Relaxed structures from a DFT study of As on Ga's site near the interface of Al2O3 on cation-terminated In0.5Ga0.5As(001)

They can include metastable forms and reference structures, such as a clean host or a free molecule. Learned potentials proposed many of the starting structures, and made any amorphous part.

A periodic cell (Al58As49Ga27H2In28O98, charge -2), relaxed in HSE06:
262
Lattice="11.849 0 0 0 11.7451 0 0.4268 0.5867 31.418" pbc="T T T"
In 6.503 5.647 0.036
In 0.508 0.092 0.111
Ga 9.069 3.129 0.07
O 7.854 10.575 0.134
Ga 2.674 3.303 0.251
In 11.402 6.609 0.28
In 6.129 0.046 0.476
Ga 2.926 9.154 0.852
Ga 8.954 9.261 0.852
As 4.394 4.726 1.513
As 7.644 1.805 1.646
As 10.249 4.693 1.642
As 1.688 1.672 1.84
As 1.54 7.461 1.812
As 7.523 7.455 1.757
As 10.55 10.756 1.875
As 4.429 10.611 2.018
In 11.882 3.208 3.128
In 5.927 3.255 3.086
Ga 9.021 0.354 3.215
Ga 3.095 6.067 3.182
Ga 8.885 6.056 3.245
In 6 8.947 3.304
In 0.084 9.098 3.323
Ga 3.005 0.331 3.406
As 1.681 4.62 4.615
As 7.635 10.532 4.608
As 4.465 1.783 4.707
As 10.31 1.814 4.702
As 7.516 4.617 4.685
As 4.333 7.566 4.718
As 10.301 7.551 4.661
As 1.678 10.533 4.789
In 6.023 0.219 6.132
In 0.087 6.099 6.117
Ga 8.959 9.061 6.125
In 11.879 0.288 6.179
Ga 3.027 3.196 6.154
Ga 8.911 3.197 6.18
In 5.971 6.118 6.179
Ga 3.026 9.058 6.226
As 1.658 1.739 7.616
As 7.572 1.697 7.616
As 4.376 4.645 7.621
As 10.325 4.646 7.588
As 1.64 7.577 7.614
As 7.571 7.628 7.59
As 4.415 10.532 7.628
As 10.3 10.519 7.604
Ga 8.958 6.136 9.03
Ga 3.01 0.247 9.095
Ga 8.929 0.23 9.103
In 5.968 3.163 9.095
In 11.883 3.166 9.119
Ga 3.01 6.112 9.078
In 11.891 9.048 9.091
In 6.004 9.084 9.132
As 1.625 4.686 10.535
As 7.59 4.677 10.471
As 10.332 7.531 10.523
As 4.389 7.56 10.52
As 1.599 10.547 10.539
As 4.386 1.696 10.554
As 10.28 1.697 10.55
As 7.598 10.52 10.593
Ga 2.98 9.029 11.936
Ga 2.976 3.182 11.961
Ga 8.865 3.189 12.011
In 6 6.091 11.996
Ga 9.043 9.02 12.028
In 6.093 0.372 12.087
In 11.906 6.112 12.095
In 11.73 11.865 12.094
As 4.393 10.485 13.295
As 1.49 1.789 13.351
As 4.371 4.633 13.434
As 10.333 4.598 13.529
As 7.655 7.487 13.451
As 1.644 7.634 13.523
As 7.781 1.689 13.569
As 10.086 10.524 13.607
Ga 2.883 11.956 14.554
In 6.128 3.24 14.802
In 6.064 9.078 14.774
Ga 3.056 6.124 14.895
In 11.739 9.047 14.946
Ga 9.013 6.069 15.029
In 11.841 3.109 15.123
As 7.639 10.924 15.786
As 4.409 1.529 15.941
As 1.548 10.715 16.186
As 4.492 7.593 16.312
As 10.247 1.475 16.424
As 1.776 4.65 16.419
As 7.655 4.568 16.528
As 10.304 7.536 16.638
As 5.508 11.348 17.027
Ga 2.906 9.118 17.371
Ga 8.573 9.292 17.409
Ga 3.112 2.864 17.578
In 6.408 6.5 17.736
In 0.344 0.626 17.931
Ga 9.185 2.99 17.988
In 0.424 6.199 18.136
O 1.573 7.954 18.138
O 7.251 8.283 18.342
O 1.699 2.146 18.608
In 6.06 1.378 18.73
O 4.523 3.214 18.883
H 9.838 4.055 18.934
O 8.109 1.811 19.052
O 2.776 10.023 19.086
O 8.691 10.213 19.129
O 3.46 5.893 19.509
Al 1.365 8.94 19.556
O 0.739 4.674 19.718
O 4.196 0.743 19.783
Al 4.7 4.751 19.757
O 6.148 5.789 19.768
Al 7.147 9.328 19.785
O 11.53 9.36 19.837
O 11.672 11.783 19.894
Al 1.172 3.016 20.037
O 5.613 10.071 20.029
Al 10.208 10.644 20.067
Al 4.02 10.764 20.155
O 11.817 7.019 20.473
Al 8.188 1.519 20.819
Al 4.252 2.213 20.774
O 6.314 2.143 20.853
O 11.53 2.521 20.856
Al 3.171 6.781 20.928
O 2.323 8.285 20.92
O 9.673 0.513 21.146
O 2.602 2.994 21.114
Al 0.492 5.568 21.191
O 7.308 8.15 21.173
Al 6.265 6.699 21.316
Al 11.051 8.383 21.334
O 4.816 3.959 21.372
O 9.642 9.596 21.423
Al 11.516 0.813 21.556
O 8.631 3.133 21.578
O 3.169 10.627 21.825
Al 6.754 3.672 21.9
O 7.454 11.959 21.94
Al 10.375 3.313 21.981
O 2.159 5.686 21.968
O 4.609 6.915 21.954
O 11.025 4.948 22.221
O 4.336 1.196 22.322
O 6.968 5.421 22.346
O 1.295 0.96 22.403
Al 2.205 9.226 22.425
Al 3.06 4.138 22.459
O 9.953 7.428 22.485
Al 8.542 8.56 22.476
O 0.399 9.057 22.532
Al 6.043 1.02 22.628
Al 9.089 11.469 22.795
Al 2.87 12.056 22.904
O 10.962 11.462 23.023
O 11.061 2.417 23.334
O 6.579 2.648 23.317
Al 10.342 6.053 23.477
O 1.65 3.773 23.634
O 2.93 8.113 23.622
O 4.197 4.786 23.671
Al 3.864 6.589 23.745
O 8.607 9.958 23.666
Al 1.054 2.089 23.801
O 7.642 7.688 23.831
Al 11.877 10.236 23.814
O 8.936 1.14 23.957
Al 7.355 5.979 24.01
O 1.852 10.358 24.077
O 9.016 5.19 24.242
O 2.795 1.289 24.415
O 6.266 12.181 24.39
O 11.794 6.379 24.456
Al 7.424 1.757 24.558
Al 1.219 5.129 24.743
O 5.291 6.818 24.744
Al 10.355 1.718 24.937
Al 8.215 8.945 25.084
Al 2.447 8.987 25.08
Al 5.059 4.736 25.238
O 6.832 4.805 25.219
O 11.076 9.578 25.236
O 12.125 1.486 25.265
O 2.674 5.945 25.253
O 6.393 9.558 25.403
O 9.515 7.59 25.556
Al 8.564 4.161 25.724
Al 11.438 7.788 25.705
O 10.264 3.387 25.845
Al 3.728 1.509 25.901
Al 5.431 8.172 25.889
Al 6.14 11.242 25.885
O 7.879 2.526 26.015
O 4.633 3.093 25.963
O 1.289 8.329 26.202
O 3.766 8.78 26.208
O 9.791 0.528 26.318
O 1.063 4.332 26.327
O 4.638 11.861 26.547
O 8.632 9.725 26.673
Al 10.327 10.529 26.685
Al 0.792 1.069 26.852
O 4.554 5.407 26.912
Al 2.65 5.135 27.016
Al 11.464 3.677 27.119
O 11.167 6.593 27.061
Al 9.403 6.681 27.056
O 6.595 7.496 27.087
O 12.144 11.197 27.064
O 2.438 1.515 27.151
O 7.001 12.072 27.239
O 8.708 5.095 27.251
Al 8.493 1.333 27.391
Al 2.639 8.118 27.585
Al 4.869 3.709 27.729
O 11.597 2.078 27.896
O 1.949 6.481 27.981
Al 7.662 8.876 28.017
Al 5.612 6.373 28.137
O 3.127 3.848 28.216
O 10.861 9.474 28.198
O 4.192 7.595 28.408
O 6.091 9.729 28.434
Al 5.454 12.163 28.361
O 4.94 2.139 28.465
O 8.68 2.728 28.509
O 6.251 4.669 28.492
Al 12.142 6.227 28.452
O 8.887 7.502 28.462
Al 0.419 10.409 28.6
Al 7.984 4.281 28.723
O 11.778 4.516 28.703
O 2.016 9.55 28.673
Al 3.114 1.993 28.779
O 9.279 12.137 28.882
O 3.756 11.937 29.153
Al 10.695 1.348 29.269
Al 10.016 8.507 29.447
Al 5.227 8.594 29.424
O 8.484 9.565 29.474
O 11.476 7.221 29.675
O 11.832 11.737 29.736
O 6.199 7.142 29.757
Al 3.07 10.503 29.758
Al 8.096 11.207 29.79
O 6.534 12.059 29.844
O 1.731 2.135 29.918
Al 0.653 3.54 30.035
O 8.31 4.786 30.44
O 10.901 2.674 30.553
O 4.213 9.402 30.577
H 4.12 3.211 30.686
O 1.509 4.645 31.075
O 10.43 8.794 31.178
O 2.176 10.782 31.239

A periodic cell (Al116As97Ga55H4In56O196, charge +2), relaxed in HSE06:
524
Lattice="11.849 11.7451 0 -11.849 11.7451 0 0.4268 0.5867 31.418" pbc="T T T"
In -5.332 5.633 0.017
In -5.331 17.381 0.022
Ga -2.759 3.131 0.085
O -3.98 10.577 0.124
O 7.867 10.575 0.126
In -11.353 11.848 0.064
In 0.5 11.848 0.067
Ga -2.759 14.876 0.081
Ga 2.665 3.311 0.229
Ga 2.672 15.055 0.231
In -0.423 6.607 0.267
In -0.422 18.353 0.271
In -5.703 11.793 0.457
In 6.147 11.793 0.46
Ga -8.92 9.162 0.838
Ga 2.93 9.162 0.845
Ga -2.878 9.264 0.834
Ga 8.971 9.264 0.837
As 4.401 4.741 1.521
As 4.405 16.485 1.522
As -1.58 4.71 1.657
As -4.191 13.542 1.658
As 7.66 13.54 1.663
As -1.581 16.454 1.655
As -4.304 7.449 1.753
As 1.559 7.462 1.823
As -10.148 13.406 1.824
As 1.705 13.406 1.826
As -4.304 19.195 1.757
As 1.559 19.21 1.823
As -1.291 10.766 1.872
As 10.556 10.768 1.875
As -7.408 10.622 2.009
As 4.444 10.62 2.015
In 0.065 3.215 3.104
In -5.905 15.008 3.067
In 0.067 14.962 3.099
In 5.947 15.006 3.071
Ga 3.122 6.081 3.192
Ga -2.811 12.102 3.219
Ga 9.039 12.1 3.23
Ga 3.122 17.828 3.189
Ga -2.94 6.067 3.25
In -5.832 8.955 3.271
In 6.019 8.956 3.279
In 0.099 9.111 3.299
Ga -2.94 17.812 3.251
In 0.098 20.858 3.301
Ga -8.823 12.09 3.396
Ga 3.029 12.088 3.4
As 1.706 4.622 4.632
As -4.197 10.527 4.623
As 7.653 10.523 4.634
As 1.705 16.369 4.628
As -1.512 1.84 4.714
As -4.304 4.615 4.695
As -7.488 7.595 4.733
As -1.524 7.575 4.677
As 4.36 7.593 4.737
As -7.365 13.549 4.717
As 4.488 13.545 4.72
As -1.514 13.584 4.704
As -4.31 16.362 4.693
As -1.528 19.322 4.678
As -10.148 10.538 4.79
As 1.703 10.532 4.791
In 0.122 6.121 6.104
Ga -2.87 9.07 6.131
Ga 8.981 9.067 6.146
In -5.793 11.987 6.111
In 6.06 11.987 6.123
In 0.065 12.056 6.138
In 0.121 17.871 6.099
In 0.065 0.309 6.151
Ga -2.898 3.224 6.193
Ga 3.06 3.216 6.165
In -5.848 6.13 6.152
In 6.002 6.131 6.158
Ga -8.801 9.078 6.228
Ga 3.052 9.077 6.235
Ga -2.899 14.968 6.181
Ga 3.063 14.963 6.157
As 1.692 1.746 7.637
As -1.49 4.695 7.625
As 4.413 4.679 7.648
As -4.244 7.614 7.615
As 1.674 7.583 7.649
As 7.601 7.607 7.63
As -7.403 10.566 7.634
As -1.511 10.551 7.605
As 4.449 10.558 7.645
As 10.335 10.553 7.615
As -4.24 13.46 7.637
As 1.692 13.487 7.623
As 7.616 13.458 7.645
As -1.498 16.438 7.613
As 4.413 16.424 7.64
As 1.669 19.336 7.642
In 0.085 3.207 9.098
Ga 3.054 6.133 9.11
Ga -2.862 6.16 9.079
In -5.847 9.062 9.085
In 0.068 9.077 9.068
In 6.018 9.075 9.112
Ga -8.792 12.016 9.093
Ga -2.864 12 9.081
Ga 3.065 12.028 9.088
Ga 8.988 12.001 9.109
In -5.829 14.948 9.084
In 6.02 14.95 9.08
In 0.1 14.968 9.07
Ga -2.854 17.896 9.085
Ga 3.051 17.884 9.091
In 0.065 20.823 9.076
As -4.221 4.686 10.546
As -10.189 10.55 10.546
As 1.669 10.536 10.542
As 1.672 4.691 10.577
As -1.487 7.609 10.589
As 4.433 7.577 10.585
As -4.233 10.526 10.556
As 7.622 10.53 10.581
As -7.426 13.504 10.575
As -1.485 13.473 10.554
As 4.427 13.497 10.565
As 10.358 13.472 10.583
As -4.227 16.416 10.571
As 1.669 16.446 10.562
As -1.502 19.348 10.579
As 4.426 19.328 10.571
Ga -2.854 3.229 12.015
Ga 3.036 3.225 12.019
Ga -2.937 9.015 12.012
Ga 3.023 9.05 11.983
Ga 8.972 9.049 12.042
In -5.835 11.988 11.987
In 0.149 12.064 12.019
In 6.065 12.058 12.014
Ga -2.785 14.993 11.999
Ga 3.062 14.997 11.985
In 6.046 17.877 12.043
Ga 2.995 20.78 11.965
In 0.098 6.14 12.083
In 6.064 6.149 12.075
In 11.942 12 12.067
In 0.107 17.91 12.063
As -7.467 10.505 13.371
As 4.42 10.518 13.359
As 1.661 1.811 13.501
As -1.478 4.649 13.548
As 4.445 4.65 13.499
As -1.482 10.49 13.471
As 10.32 10.505 13.507
As -4.226 13.538 13.484
As 1.698 13.57 13.48
As 7.631 13.561 13.496
As -1.474 16.417 13.549
As 4.428 16.418 13.494
As -4.187 7.553 13.572
As 1.673 7.643 13.555
As -4.189 19.33 13.589
As 1.663 19.397 13.559
In -5.856 9.109 14.833
Ga -8.796 11.997 14.779
Ga 3.129 12.04 14.757
In 6.007 9.155 14.894
As -2.836 12.018 14.87
Ga 8.989 12.048 14.906
Ga 3.057 17.878 14.938
Ga 3.075 6.122 14.962
In 0.128 14.994 15.04
In 5.987 14.959 15.002
In 0.08 3.216 15.098
Ga -2.815 6.05 15.083
In -0.011 8.966 15.118
In -5.886 14.953 15.078
Ga -2.811 17.838 15.084
In -0.043 20.756 15.059
As -10.27 10.715 16.243
As 1.638 10.704 16.195
As -4.356 10.771 16.282
As 7.449 10.782 16.322
As 4.531 13.244 16.349
As 4.521 7.582 16.384
As -7.337 13.201 16.362
As 4.511 19.339 16.384
As 1.778 4.689 16.487
As -1.459 13.307 16.459
As 10.368 13.357 16.502
As 7.643 16.305 16.544
As 1.757 16.465 16.504
As -4.197 16.302 16.552
As -1.436 7.417 16.703
As -1.452 19.206 16.692
Ga 2.924 9.063 17.435
Ga 2.897 20.814 17.419
Ga -3.02 9.107 17.517
Ga 8.758 9.13 17.511
Ga 3.08 14.674 17.639
Ga -8.774 14.656 17.668
In -5.426 6.476 17.801
In 6.412 6.466 17.825
In 0.401 0.523 18.04
Ga -3.021 14.55 17.974
Ga 8.875 14.579 18.029
In 0.555 12.152 18.076
O 1.545 8.014 18.157
O 1.534 19.759 18.162
In 0.583 6.172 18.333
O -4.493 8.246 18.333
In 6.101 12.151 18.307
In 0.486 17.959 18.324
O 7.387 8.174 18.402
In -5.815 12.246 18.371
O 1.621 2.142 18.608
O 1.605 13.887 18.572
O -4.005 13.244 18.93
O 7.858 13.25 18.94
O 4.346 15.096 18.945
H -2.033 15.309 18.905
H -2.209 3.736 19.038
O -7.499 15.089 18.961
O -9.006 10.024 19.095
O 2.818 10.048 19.094
O -3.066 10.192 19.096
O 8.764 10.177 19.127
O 3.368 6.021 19.532
O 3.391 17.781 19.511
Al 1.374 8.974 19.608
O -6.082 10.348 19.634
O -7.555 12.483 19.629
O 4.353 12.463 19.599
Al 1.374 20.74 19.6
Al -4.607 9.345 19.742
O 5.746 10.27 19.673
O 0.741 4.635 19.792
Al 4.585 4.847 19.813
Al 7.24 9.312 19.772
O -0.315 9.368 19.834
O 0.734 16.385 19.76
Al 4.597 16.6 19.794
O -5.778 17.589 19.797
O 6.084 17.604 19.778
O -0.318 21.103 19.847
O -0.184 11.8 19.946
O 11.662 11.785 19.954
Al 1.171 2.967 20.102
Al -1.63 10.666 20.136
Al 10.21 10.654 20.143
Al 1.168 14.72 20.075
Al -7.806 10.815 20.157
Al 4.062 10.806 20.155
O 0.001 6.988 20.465
O -0.038 18.715 20.461
Al -7.468 14.013 20.625
Al 4.405 14.009 20.586
O -0.365 2.515 20.831
Al -3.808 13.234 20.768
Al 8.038 13.233 20.766
O -0.36 14.267 20.823
O -5.554 13.954 20.891
O 6.301 13.969 20.902
O 2.295 20.073 20.949
Al 3.124 6.818 21.021
O 2.319 8.337 20.952
Al 3.124 18.565 20.999
O 2.625 2.952 21.112
O -2.25 12.246 21.112
O 9.595 12.242 21.125
O 2.624 14.69 21.08
O -4.637 8.239 21.161
O 7.218 8.218 21.198
Al 0.479 5.536 21.27
Al -0.809 8.358 21.333
Al 0.482 17.272 21.25
Al -0.813 20.097 21.34
Al -5.623 6.73 21.355
Al 6.227 6.722 21.372
O -2.237 9.539 21.381
O -7.066 15.773 21.392
O 4.777 15.783 21.374
O -2.234 21.281 21.404
O -3.25 14.857 21.479
O 8.595 14.854 21.506
Al 11.443 12.606 21.65
Al -0.401 12.622 21.658
O -8.627 10.628 21.8
O 3.224 10.637 21.799
O -4.473 11.939 21.922
O 7.369 11.943 21.928
Al -1.526 15.047 21.949
Al -5.12 15.439 21.912
Al 6.745 15.444 21.919
Al -1.528 3.3 21.957
O 2.143 5.675 22.011
O 4.582 6.928 21.992
O 2.146 17.413 21.983
O 4.582 18.685 21.977
O -0.872 4.928 22.241
O -7.512 12.94 22.195
O 4.336 12.954 22.172
O -0.862 16.667 22.237
O 6.956 17.199 22.348
O -10.571 12.681 22.392
O 1.282 12.684 22.388
Al 3.095 15.84 22.433
O -4.887 17.185 22.354
Al 3.082 4.098 22.465
O -1.92 7.404 22.452
Al -3.325 8.562 22.476
O 0.376 9.063 22.509
Al 2.194 9.264 22.473
O -1.919 19.142 22.468
Al -3.322 20.3 22.495
O 0.372 20.798 22.523
Al 2.187 20.999 22.469
Al -5.833 12.83 22.631
Al 6.013 12.845 22.623
Al -2.835 11.503 22.81
Al 9.008 11.5 22.814
Al -8.955 12.105 22.84
Al 2.904 12.12 22.821
O -0.953 11.436 23.006
O 10.894 11.437 23.019
O -0.81 14.058 23.24
O -0.813 2.32 23.252
O -5.284 14.435 23.351
O 6.555 14.446 23.362
Al -1.556 6.056 23.502
Al -1.538 17.791 23.502
O 1.624 3.757 23.618
O 2.915 8.109 23.629
O -3.263 9.967 23.646
O 1.637 15.501 23.605
O 2.918 19.85 23.625
O 4.184 4.763 23.706
O 8.58 9.964 23.66
O 4.188 16.509 23.692
Al 1.068 2.067 23.799
Al 3.831 6.568 23.821
O -4.214 7.7 23.807
Al -0.008 10.228 23.807
Al 1.081 13.813 23.797
Al 3.845 18.314 23.809
O -4.216 19.433 23.828
Al -0.01 21.972 23.812
O -2.97 12.915 23.95
Al -4.569 6.006 24.045
O 8.872 12.912 23.958
Al -4.535 17.732 24.041
O 1.823 10.335 24.058
O 1.83 22.084 24.053
O -2.884 5.194 24.241
O -2.866 16.923 24.238
O -0.071 6.374 24.437
O -5.632 12.208 24.385
O 6.202 12.213 24.384
O -9.028 13.04 24.369
O 2.827 13.035 24.362
O -0.06 18.113 24.439
Al -4.474 13.524 24.601
Al 7.366 13.524 24.604
Al 1.203 5.122 24.736
O 5.305 6.816 24.744
Al 1.219 16.863 24.727
O 5.328 18.574 24.719
Al -1.51 13.439 24.916
Al 10.334 13.438 24.918
Al -3.641 8.949 25.081
Al 8.204 8.943 25.092
Al 2.431 8.984 25.092
Al 2.436 20.729 25.086
O 0.264 1.467 25.24
O -0.795 9.565 25.228
O 0.269 13.212 25.233
Al 5.062 16.386 25.239
O -5.021 16.535 25.241
O 6.817 16.532 25.237
O 2.667 17.695 25.245
O -0.791 21.307 25.235
O 2.652 5.951 25.251
Al -6.782 16.419 25.251
O -5.459 9.557 25.391
O 6.385 9.552 25.396
O -2.346 7.57 25.535
O -2.341 19.311 25.541
Al -3.293 4.154 25.712
Al -0.417 7.781 25.703
Al -3.282 15.896 25.719
Al -0.412 19.523 25.703
O -1.587 3.374 25.786
O -1.577 15.118 25.787
Al -6.418 8.171 25.892
Al 5.425 8.168 25.9
Al -5.733 11.235 25.871
Al 6.112 11.233 25.866
Al -8.128 13.226 25.893
Al 3.722 13.21 25.89
O -7.2 14.791 25.969
O 4.647 14.774 25.966
O -3.976 14.272 26.054
O 7.864 14.274 26.059
O 1.273 8.324 26.207
O 3.755 8.766 26.209
O 1.281 20.067 26.202
O 3.762 20.512 26.201
O 1.054 4.321 26.314
O -2.071 12.258 26.284
O 9.776 12.255 26.288
O 1.067 16.062 26.306
O -7.236 11.83 26.544
O 4.608 11.816 26.547
O -3.222 9.708 26.674
O 8.626 9.703 26.683
Al -1.532 10.516 26.691
Al 10.316 10.514 26.695
Al 0.765 1.062 26.844
Al 0.766 12.805 26.839
O 4.55 5.374 26.907
O 4.558 17.109 26.893
Al 2.641 5.117 27.021
O -0.688 6.582 27.048
Al -2.452 6.664 27.044
Al 2.649 16.861 27.017
Al -0.408 3.676 27.095
O -5.247 7.477 27.074
O 6.597 7.481 27.086
O 0.273 11.187 27.055
O -9.43 13.243 27.127
O 2.42 13.239 27.124
Al -0.395 15.421 27.093
O -0.681 18.325 27.051
Al -2.444 18.409 27.051
O 0.274 22.933 27.058
O -4.868 12.066 27.219
O 6.977 12.064 27.215
O -3.113 5.061 27.251
O -3.108 16.806 27.254
Al -3.36 13.047 27.382
Al 8.487 13.042 27.38
Al 2.629 8.106 27.591
Al 2.633 19.85 27.584
Al -6.977 15.427 27.737
Al 4.876 15.419 27.734
O -0.273 2.08 27.876
O -0.269 13.824 27.873
O 1.943 6.467 27.979
Al -4.187 8.849 28.019
Al 7.661 8.847 28.027
O 1.949 18.21 27.975
Al 5.618 6.347 28.129
Al 5.624 18.085 28.116
O 3.122 3.823 28.208
O -0.998 9.464 28.201
O 3.128 15.566 28.205
O -0.996 21.208 28.206
Al 0.283 6.216 28.442
O 4.193 7.577 28.399
O -5.756 9.707 28.433
O 6.094 9.715 28.444
Al -6.408 12.139 28.357
Al 5.441 12.128 28.358
Al 0.291 17.962 28.444
O 4.197 19.315 28.387
O -2.96 7.479 28.455
O -6.917 13.86 28.475
O 4.933 13.853 28.471
O -3.074 14.437 28.529
O 8.791 14.433 28.53
O -5.573 16.38 28.476
O 6.279 16.373 28.471
O -2.958 19.221 28.461
Al 0.397 10.418 28.604
Al 0.397 22.166 28.608
O -0.08 4.507 28.687
O 1.991 9.538 28.676
Al -3.834 15.987 28.721
Al 8.02 15.982 28.718
O -0.068 16.25 28.685
O 1.994 21.284 28.671
O -2.586 12.083 28.841
O 9.256 12.078 28.841
Al -8.747 13.714 28.759
Al 3.104 13.71 28.756
O -8.108 11.917 29.142
O 3.739 11.914 29.144
Al -1.227 13.135 29.238
Al 10.607 13.142 29.236
Al -1.832 8.485 29.446
Al -6.628 8.568 29.415
Al 5.22 8.574 29.423
O -3.376 9.523 29.494
O 8.472 9.518 29.502
Al -1.831 20.229 29.45
O -5.654 7.111 29.747
O -0.382 7.198 29.675
Al -8.793 10.483 29.746
O -0.052 11.767 29.719
O -0.378 18.941 29.678
O -0.061 23.515 29.72
O 6.194 7.118 29.755
Al 3.053 10.483 29.753
Al -3.761 11.172 29.776
Al 8.084 11.167 29.78
O -5.316 12.039 29.836
O 6.533 12.041 29.839
O 1.738 2.139 29.92
O 1.741 13.882 29.918
Al 0.648 3.538 30.018
Al 0.654 15.283 30.019
O -3.532 4.753 30.443
O -3.532 16.503 30.445
O -0.951 2.682 30.562
O -7.647 9.383 30.568
O 4.202 9.386 30.576
O -0.947 14.427 30.558
H -7.701 15.007 30.684
H 4.152 15.003 30.685
O 1.493 4.645 31.075
O 1.499 16.388 31.077
O -1.396 8.793 31.177
O -9.683 10.779 31.233
O 2.166 10.778 31.24
O -1.394 20.537 31.181
